According to DFT (PBE), orthorhombic NiCuZn2 (No. 47) has a bulk modulus B0 of 129 GPa.

According to rigid-ion Morse (force field), MgMnO2 (P3m1) has a bulk modulus B0 of 103 GPa.

According to SevenNet-l3i5 (machine-learned potential), HfSnSi4Ge6 (C222) has a bulk modulus B0 of 71 GPa.

According to DFT (PBEsol), cubic HfPtSi (No. 216) has a bulk modulus B0 of 177 GPa.